Task: estimate the r2SCAN meta-GGA result for chalcopyrite AuInTe₂.
Answer: crystallographic density D_x 7.055 g/cm³, mean nearest-neighbour distance 2.766 angstrom, a-axis length 6.440 angstrom, lattice parameter c 12.87 angstrom and avg. NN distance at the Au site (4 neighbors) 2.742 angstrom

Task: estimate the GGA-PBEsol result for orthorhombic MgLiTe₂ (space group No. 38).
Answer: crystallographic density D_x 4.402 g/cm³, mean nearest-neighbour distance 2.802 angstrom, a-axis length 5.360 angstrom, b lattice parameter 5.434 angstrom, lattice parameter c 7.419 angstrom and avg. NN distance at the Li site (7 neighbors) 2.958 angstrom

Task: estimate the r2SCAN meta-GGA result for hexagonal Au₅Si (space group No. 189).
Answer: crystallographic density D_x 16.35 g/cm³, mean nearest-neighbour distance 2.851 angstrom, a-axis length 5.013 angstrom, lattice parameter c 4.728 angstrom and avg. NN distance at the Au site (12 neighbors) 2.897 angstrom

Task: estimate the r2SCAN meta-GGA result for cubic Al₈P₇As (space group No. 216).
Answer: crystallographic density D_x 2.529 g/cm³, mean nearest-neighbour distance 2.377 angstrom, a-axis length 11.01 angstrom and avg. NN distance at the Al site (4 neighbors) 2.383 angstrom

Task: estimate the r2SCAN meta-GGA result for monoclinic BaSrBeAs₂ (space group No. 8).
Answer: crystallographic density D_x 4.425 g/cm³, mean nearest-neighbour distance 2.634 angstrom, a-axis length 17.93 angstrom, b lattice parameter 4.165 angstrom, lattice parameter c 7.726 angstrom and β (conventional cell) 92.93 °

Q: What does r2SCAN meta-GGA give for rhombohedral SrBa₂Zn₂Ga₂ (space group No. 166)?
A: The crystallographic density D_x is 4.415 g/cm³, the mean nearest-neighbour distance is 2.943 angstrom, the a-axis length is 4.519 angstrom, the lattice parameter c is 40.35 angstrom and the avg. NN distance at the Ba site (10 neighbors) is 3.849 angstrom.

Q: What does HSE06 hybrid DFT give for orthorhombic Sc₂GeO₅ (space group No. 36)?
A: The crystallographic density D_x is 4.176 g/cm³, the mean nearest-neighbour distance is 1.885 angstrom, the a-axis length is 14.40 angstrom, the b lattice parameter is 5.077 angstrom, the lattice parameter c is 5.275 angstrom and the avg. NN distance at the Ge site (4 neighbors) is 1.749 angstrom.

Task: estimate the r2SCAN meta-GGA result for cubic ZrAuAl (space group No. 216) (+1% isotropic strain within the (001) plane).
Answer: crystallographic density D_x 8.326 g/cm³, mean nearest-neighbour distance 2.733 angstrom, distance from gold to the closest atom in its first coordination shell 2.733 angstrom, maximum first-shell bond length around gold 2.733 angstrom and (001) out-of-plane strain -0.956 %

Q: What does r2SCAN meta-GGA give for cubic TiRhCo₄ (space group No. 216) (remark: doubtful)?
A: The crystallographic density D_x is 8.802 g/cm³, the mean nearest-neighbour distance is 2.478 angstrom, the a-axis length is 6.632 angstrom and the avg. NN distance at the Rh site (16 neighbors) is 2.780 angstrom.

Task: estimate the r²SCAN+rVV10 result for ScInSb2S6 (space group R3m).
Answer: crystallographic density D_x 4.269 g/cm³, mean nearest-neighbour distance 2.622 angstrom, a-axis length 3.820 angstrom, lattice parameter c 55.01 angstrom and S-site bond distance averaged over the first neighbor shell 2.706 angstrom

Q: What does r2SCAN meta-GGA give for tetragonal MgInAlTe₄ (space group No. 82)?
A: The crystallographic density D_x is 4.607 g/cm³, the mean nearest-neighbour distance is 2.685 angstrom, the a-axis length is 6.368 angstrom, the lattice parameter c is 12.03 angstrom and the avg. NN distance at the Mg site (4 neighbors) is 2.810 angstrom.

Task: estimate the r2SCAN meta-GGA result for hexagonal Sc₃CuGa₅ (space group No. 189).
Answer: crystallographic density D_x 5.943 g/cm³, mean nearest-neighbour distance 2.623 angstrom, a-axis length 6.623 angstrom, lattice parameter c 4.024 angstrom and avg. NN distance at the Cu site (9 neighbors) 2.630 angstrom

Task: estimate the r2SCAN meta-GGA result for Ba2Ru (space group P63mc).
Answer: crystallographic density D_x 5.650 g/cm³, mean nearest-neighbour distance 3.011 angstrom, a-axis length 4.753 angstrom and avg. NN distance at the Ru site (6 neighbors) 3.072 angstrom

Q: What does r2SCAN meta-GGA give for tetragonal TiCrRu₆ (space group No. 123)?
A: The crystallographic density D_x is 10.79 g/cm³, the mean nearest-neighbour distance is 2.612 angstrom, the a-axis length is 5.370 angstrom, the lattice parameter c is 3.769 angstrom and the average distance d_avg from Ru to the 12 nearest atoms is 2.679 angstrom.

In experiments on BaSe3 (P-421m), the density is 5.52 g/cm³ (BaS3 type, X-ray powder diffraction) and a = 7.28, c = 4.25 Å (BaS3 type, X-ray powder diffraction).
Q: What does GGA-PBEsol give for BaSe3 (space group P-421m)?
A: The crystallographic density D_x is 5.771 g/cm³, the mean nearest-neighbour distance is 2.627 angstrom, the a-axis length is 7.218 angstrom, the lattice parameter c is 4.134 angstrom and the Se-site bond distance averaged over the first neighbor shell is 2.877 angstrom.

Task: estimate the r2SCAN meta-GGA result for In4AlSbP4 (space group Imm2).
Answer: crystallographic density D_x 4.620 g/cm³, mean nearest-neighbour distance 2.510 angstrom, a-axis length 4.223 angstrom, b lattice parameter 20.92 angstrom, lattice parameter c 5.956 angstrom and average distance d_avg from Sb to the 4 nearest atoms 2.713 angstrom